formula & system & theory & remark & result \\
\hline
low-density amorphous InGaZnO$_{4}$ (5.24 g/cm³) & O atom (bonded to 2 In and 1 Ga; 2.67 Å from the defect) at an O vacancy (charge +2; the missing O was bonded to 1 Ga and 3 Zn; nearest metals Zn at 1.8 Å, Ga at 2.0 Å, Zn at 2.8 Å, Zn at 2.8 Å and In at 3.5 Å) & r2SCAN meta-GGA & not checked against measurements; a learned potential made the glass; includes a lasting rearrangement of the glass; without the cell's charged background, about 0.2 eV higher per unit of positive charge; with the core hole its sign may differ & initial-state O 1s core-level binding energy shift relative to the O average in the defect-free film 0.30 eV; initial-state O 1s core-level binding energy shift relative to the same atom in the defect-free structure 0.18 eV \\
hydroxylated (101) surface of α-cristobalite SiO$_{2}$, 4.9 OH nm⁻², all single silanols & reaction O-BCl2* + H2O → O-BCl(OH)* + HCl (co-reactant's ligand exchange; following O-H* + BCl3 → O-BCl2* + HCl; the grafted B is bonded to one O of the surface), 1.63 nm² cell & transition-state theory on r²SCAN+rVV10 & this method missed its lab check on barriers & log10 of the number of barrier crossings per second per free site from the gas at 1 Torr, 400 °C 4.7; log10 of the rate constant in s⁻¹ from the adsorbed state at 100 °C 8.2; log10 of the rate constant in s⁻¹ from the adsorbed state at 200 °C 9.1; log10 of the rate constant in s⁻¹ from the adsorbed state at 300 °C 9.6; log10 of the rate constant in s⁻¹ from the adsorbed state at 400 °C 10.0 \\